Calculated properties

61.1HfO$_2$·25Y$_2$O$_3$·13.9Ta$_2$O$_5$ glass / r2SCAN with HSE06's shift (remark: a learned potential made the glass) / calculated Tauc band gap 5.199 eV / refractive index at 633 nm 2.062
Si$_{50}$N$_{35}$H$_{15}$ glass (at.%, mass density 2.273 g cm⁻³) / r2SCAN+rVV10 (remark: a learned potential made the glass; this method failed its lab check; its conductivities tend to be low) / thermal conductivity (Allen-Feldman, 100 K) 0.364 W/mK / thermal conductivity (Allen-Feldman, 150 K) 0.528 W/mK / thermal conductivity (Allen-Feldman, 200 K) 0.639 W/mK / thermal conductivity (Allen-Feldman, 250 K) 0.715 W/mK / thermal conductivity (Allen-Feldman, 400 K) 0.839 W/mK / thermal conductivity (Allen-Feldman, 500 K) 0.879 W/mK
83Ta$_2$O$_5$·17Bi$_2$O$_3$ glass / r2SCAN+rVV10 (remark: a learned potential made the glass) / amorphous limit of thermal conductivity (Cahill–Pohl) at room temperature 0.68 W/mK / κ$_{min}$ (Cahill-Pohl, high-T limit) 0.72 W/mK / longitudinal sound velocity 3.56 km/s / transverse acoustic velocity 2.03 km/s
Ni$_{76}$Mo$_{14}$N$_{10}$ glass / r2SCAN (remark: a learned potential made the glass; some cells are partly ordered; this method failed its lab check) / phonon thermal conductivity at room temperature 0.85 W/mK
amorphous Hf52Ta48 oxide / r2SCAN+rVV10 (remark: a learned potential made the glass) / ρ 8.72 g/cm³
73SiO$_2$·27CaO glass / r2SCAN+rVV10 (remark: a learned potential made the glass) / optical relative permittivity ε$_{opt}$ 2.46 / static dielectric constant 6.34
44.3Ta$_2$O$_5$·19.7Nb$_2$O$_5$·36.1ZrO$_2$ glass / r2SCAN with HSE06's shift (remark: a learned potential made the glass) / calculated Tauc band gap 4.530 eV / refractive index at 633 nm 2.119
amorphous Co87P13 / r2SCAN (remark: a learned potential made the glass) / specific heat capacity in the harmonic approximation at 500 K 0.436 J g⁻¹ K⁻¹ / specific heat capacity in the harmonic approximation at 600 K 0.440 J g⁻¹ K⁻¹
glassy Fe$_{42}$Co$_{25}$B$_{33}$ / r2SCAN (remark: a learned potential made the glass; this method failed its lab check) / phonon thermal conductivity at room temperature 0.83 W/mK
amorphous Hf60Y16Zr16Mg8 oxide / r2SCAN+rVV10 (remark: a learned potential made the glass) / amorphous limit of thermal conductivity (Cahill–Pohl) at room temperature 0.94 W/mK / κ$_{min}$ (Cahill-Pohl, high-T limit) 1.0 W/mK / longitudinal sound velocity 4.91 km/s / transverse acoustic velocity 2.58 km/s
an amorphous solid of 66.7% C, 33.3% H by atoms, at 1.8 g/cm³ / r2SCAN+rVV10 (remark: a learned potential made the glass) / specific heat capacity in the harmonic approximation at 100 K 0.215 J g⁻¹ K⁻¹ / specific heat capacity in the harmonic approximation at 150 K 0.385 J g⁻¹ K⁻¹ / specific heat capacity in the harmonic approximation at 200 K 0.567 J g⁻¹ K⁻¹ / specific heat capacity in the harmonic approximation at 250 K 0.754 J g⁻¹ K⁻¹ / specific heat capacity in the harmonic approximation at room temperature 0.942 J g⁻¹ K⁻¹ / specific heat capacity in the harmonic approximation at 400 K 1.29 J g⁻¹ K⁻¹
Si$_{0.92}$Mg$_{0.08}$O$_{1.469}$N$_{0.301}$ glass / r2SCAN+rVV10 (remark: a learned potential made the glass) / ⟨Z*⟩ of Mg 1.99 e / ⟨Z*⟩ of N -1.99 e / ⟨Z*⟩ of O -1.69 e / ⟨Z*⟩ of Si 3.16 e
Si$_{48}$B$_{17}$C$_{24}$N$_{11}$ glass (mass density 2.307 g cm⁻³) / r2SCAN+rVV10 (remark: a learned potential made the glass; this method failed its lab check; its conductivities tend to be low) / thermal conductivity (Allen-Feldman, 600 K) 0.989 W/mK
Si$_{0.86}$La$_{0.14}$O$_{1.197}$N$_{0.489}$ glass / a learned potential / ρ 3.173 g/cm³ / number of atoms per unit volume 73.725 atoms/nm³ / average cation coordination 4.396
amorphous Si60C40 at 2.468 g/cm³ / r2SCAN+rVV10 (remark: a learned potential made the glass) / specific heat capacity in the harmonic approximation at 100 K 0.205 J g⁻¹ K⁻¹ / specific heat capacity in the harmonic approximation at 150 K 0.381 J g⁻¹ K⁻¹ / specific heat capacity in the harmonic approximation at 200 K 0.535 J g⁻¹ K⁻¹ / specific heat capacity in the harmonic approximation at 250 K 0.660 J g⁻¹ K⁻¹ / specific heat capacity in the harmonic approximation at room temperature 0.757 J g⁻¹ K⁻¹ / specific heat capacity in the harmonic approximation at 400 K 0.889 J g⁻¹ K⁻¹
65.4SiO$_2$·15.1B$_2$O$_3$·10.7P$_2$O$_5$·8.8ZnO glass / r2SCAN with HSE06's shift (remark: a learned potential made the glass) / calculated Tauc band gap 6.810 eV / refractive index at 633 nm 1.485